Calculated properties

Formula, Space group, System, lab value, Functional, Remark, Result
ordered Hf0.25Ti0.75O2, C2/m, -2% (100) biaxial strain, -, GFN1-xTB (tight binding), -, hole effective mass mh* harmonically averaged over directions 0.836 m0; strain-induced change in total energy 5.708 meV atom⁻¹; ⟨σ∥⟩ (tension positive) -4.695 GPa
potassium bifluoride, I4/mcm, -, -, DFT (LDA), doubtful, hole effective mass mh* harmonically averaged over directions 4.431 m0
Ba4Cu2O3Se3, Cm, -, -, r2SCAN+D4, -, hole effective mass mh* harmonically averaged over directions 0.313 m0
InGaPAs, P-4m2, +1.5% biaxial strain in the (001) plane, -, PBE+SOC, -, hole effective mass mh* harmonically averaged over directions 0.077 m0
zinc sulfide, P63mc, "+1.6% (0001) biaxial strain, out-of-plane dimension fixed", unstrained ZnS (phase not stated): hole mass = 0.59 m_e, DFT (PBEsol), -, hole effective mass mh* harmonically averaged over directions 0.358 m0; strain-induced change in total energy 4.836 meV atom⁻¹; ⟨σ∥⟩ (tension positive) 2.847 GPa
Ba2H3Hf2N3, P-4m2, -, -, LAK, -, hole effective mass mh* harmonically averaged over directions 0.750 m0
orthorhombic dicalcium silicide, -, uniaxial [010] strain of -2%, -, LDA (VWN), doubtful: the gap is so narrow that the bands may be inverted, hole effective mass mh* harmonically averaged over directions 0.436 m0
GeN2OSi, Cm, -0.5% (001) biaxial strain, -, DFT (LDA), doubtful, hole effective mass mh* harmonically averaged over directions 3.249 m0
B1 silver bromide, -, +1% (111) biaxial strain, "unstrained AgBr (Fm-3m): hole mass = 0.79 m_e (single crystal, polaron mass; one of two values from band anisotropy, cyclotron resonance)", GFN1-xTB (tight binding), doubtful, hole effective mass mh* harmonically averaged over directions 0.703 m0
As2Pb4S5Te2, R-3m, -, -, rev-vdW-DF2, doubtful: the gap is so narrow that the bands may be inverted, hole effective mass mh* harmonically averaged over directions 0.125 m0
InO3Sc, C2/m, -, -, DFT (PBEsol), -, hole effective mass mh* harmonically averaged over directions 2.671 m0
I6PbSn, -, "atomically thin sheet, biaxial strain ε∥ = +2.4%", -, DFT (PBEsol), -, "hole effective mass mh* harmonically averaged over directions 1.373 m0; strain-induced change in total energy 2.437 meV atom⁻¹; average in-plane stress σ2D (+ tensile, − compressive) 0.249 N/m"